Computed values

Formula	Symmetry	System	Functional	Remark	Result	experiment
Ti5Cu3Al2	No. 156	neutral Cu vacancy defect (site 3 of 3), cell size N_atoms = 40	hybrid DFT (HSE06)	-	density of states N(E) averaged over approximately EF ± 0.4 eV 0.514 states/eV per atom	-
Zr2PtGa3	No. 194	neutral Zr vacancy defect, cell size N_atoms = 36	DFT (PBEsol)	-	density of states N(E) averaged over approximately EF ± 0.4 eV 0.699 states/eV per atom	-
(110)-oriented ZrAuGa surface	No. 216	8.8 Å slab	HISS+SOC	doubtful: the gap is so narrow that the bands may be crossed or inverted	calculated direct gap Eg,dir 0.340 eV	-
Ta4Mo	-	(001)-oriented film, t_film ≈ 8 Å, surface ∥ parent {100}_cubic	rVV10	-	density of states N(E) averaged over approximately EF ± 0.2 eV 1.182 states/eV per atom	-
Sr2CuP2O8	C2/m	Ge substituting for P, 1 in 4	PBEsol+DMFT	not the ground state	maximum long-time d-shell magnetic moment in the paramagnetic phase 0.494 Bohr magnetons; largest instantaneous d-shell magnetic moment 0.870 Bohr magnetons	-
(110)-oriented Y4IrAg3 surface	No. 123	7.4 Å slab	DFT (PBEsol)	-	calculated band gap Eg 0.00 eV	-
Cs4Cu3AgO4	Fmm2	-	r²SCAN+D3(BJ)	-	formation enthalpy -1.01 eV per atom	-
NiAu5	No. 12	-	PET-OMat-S (machine-learned potential)	-	softest optical mode frequency at q = 0 (negative if unstable) 43.33 cm^-1	-
Sc2N	No. 166	-	DFT (PBEsol)	without LO-TO splitting	ω_max(Γ) 478 cm^-1	-
Cu2CdSnS3Se	No. 8	neutral Se vacancy defect, 32-atom cell, μi = μi(pure element)	r²SCAN+rVV10	doubtful: it includes the strain energy of another functional's geometry	defect formation energy 1.86 eV	-
(100)-oriented LiCe2O3H surface	No. 71	3.4 Å slab	BEEF-vdW	doubtful: it includes the strain energy of another functional's geometry	surface energy per unit area 0.82 J/m2	-
ordered Mg0.5Cd0.5S	No. 160	neutral Cd vacancy defect (site 1 of 2), 32-atom cell, μi = μi(pure element)	PET-OMat-S+D3(BJ) (machine-learned potential)	-	defect formation energy 3.95 eV	-
Ba4As	No. 166	Rb incorporated on the Ba sublattice (12-fold site), 1 of 28 replaced	DFT (r2SCAN)	-	energy of substitution 0.02 eV	-
cubic BaFeO3	No. 221	Se incorporated on the O sublattice, 16.7% Se doping	hybrid DFT (HSE06)	-	net spin magnetization integrated over the cell 8 Bohr magnetons; max. atomic spin moment ms 3.731 Bohr magnetons	-
(010)-oriented WCoPt surface	No. 44	9.2 Å slab	mBEEF	-	magnetic moment 0.40 μB/atom	-
Sr2Au3Ga	No. 25	neutral Au vacancy defect (next to 3 Au), cell size N_atoms = 24	hybrid DFT (HSE06)	-	density of states N(E) averaged over approximately EF ± 0.4 eV 0.450 states/eV per atom	-
MnFeGe	No. 157	Pb incorporated on the Ge sublattice (next to 6 Fe and 3 Mn), 1 of 9 replaced	r²SCAN+rVV10	-	density of states N(E) averaged over approximately EF ± 0.4 eV 0.518 states/eV per atom; degree of spin polarisation around EF -52.91 %; max. atomic spin moment ms 3.459 Bohr magnetons	-
Pt4NiPd3Au4Ga4	I4mm	-	HSE12s	-	mean atomic volume 15.1 Å3/atom	-
SrMg5	P4/mmm	K substituting for Sr, 1 in 9	DFT (r2SCAN)	doubtful	density of states N(E) averaged over approximately EF ± 0.4 eV 0.436 states/eV per atom	-
ZnIn13P10As4	No. 5	-	DFT (r2SCAN)	-	unit-cell parameter a 5.932 Å; unit cell dimension b 41.63 Å; length of lattice vector c 5.906 Å	-
AgSn5	Fmmm	Cd substituting for Ag, 1 in 4	DFT (PBEsol)	-	unit-cell parameter a 9.618 Å; unit cell dimension b 9.656 Å; length of lattice vector c 13.44 Å; mean distance between the dopant and its 8 nearest neighbours 3.053 Å; volume change per atom 0.916 %	-
Rb2PdAgF6	No. 139	-	mBEEF	-	density of states N(E) averaged over approximately EF ± 0.4 eV 0.294 states/eV per atom	-
Co3Pd2	P-6m2	Ir substituting for Co (site 2 of 4), 5.56% Ir	DFT (PBEsol)	-	density of states N(E) averaged over approximately EF ± 0.4 eV 1.140 states/eV per atom; degree of spin polarisation around EF -43.96 %; net spin magnetization integrated over the cell 33.48 Bohr magnetons; max. atomic spin moment ms 2.027 Bohr magnetons	-
Zr3TiSeTe7	No. 156	I incorporated on the Te sublattice (site 6 of 7), 1 of 21 replaced	rVV10	-	energy of substitution -0.60 eV	-
(010)-oriented TiRuSi surface	No. 62	7.9 Å slab	mTASK	-	density of states N(E) averaged over approximately EF ± 0.2 eV 0.599 states/eV per atom	-
scheelite-type strontium molybdate	No. 88	K incorporated on the Sr sublattice, 1 of 8 replaced	r²SCAN+D3(BJ)	-	net spin magnetization integrated over the cell 0.999 Bohr magnetons; max. atomic spin moment ms 0.056 Bohr magnetons	-
TaSn3S8	P2/m	P substituting for S (site 1 of 4), 1 in 16	r²SCAN-L	-	density of states N(E) averaged over approximately EF ± 0.4 eV 0.334 states/eV per atom	-
(110)-oriented UAu2Al2 surface	No. 67	4.3 Å slab	HSE03	not the ground state; doubtful: differences from other cells or methods may come from unequal k-meshes, smearings or other settings	max. atomic spin moment ms 2.727 Bohr magnetons	-
bismuth niobate (BiNbO4)	No. 2	Mo incorporated on the Nb sublattice (site 2 of 2), 1 of 4 replaced	DFT (r2SCAN)	-	unit-cell parameter a 5.608 Å; unit cell dimension b 7.712 Å; length of lattice vector c 7.737 Å; mean distance between the dopant and its 6 nearest neighbours 1.962 Å; volume change per atom -1.617 %	-
ordered In0.5Ga0.5Sb	No. 26	-	DFT (PBEsol)	-	calculated E_gap (HOMO-LUMO) 0.000 eV	-
(11-20)-oriented Mn4AlC2As surface	No. 187	4.4 Å slab	DFT (r2SCAN)	doubtful: the cells may be in different spin or electronic states, so their differences needn't come from the stated change	WF 4.60 eV	-
cadmium sulphide (CdS)	No. 136	(110)-oriented surface, 7.5 Å slab	DFT (r2SCAN)	-	WF 4.84 eV	CdS (wurtzite, P63mc): work function = 4.4 eV (n-type)